DFT results

Co2Sn3 [P-3m1, trigonal] (using the Co2In3 cell parameters) was studied in AM05, where its density of states within about 0.2 eV of the Fermi level equals 0.485 states/eV per atom.
PbZnS2 [Pmn21, orthorhombic] was studied in r²SCAN+rVV10, where its lowest optical phonon at the zone centre (negative if imaginary) equals 19.19 cm⁻¹.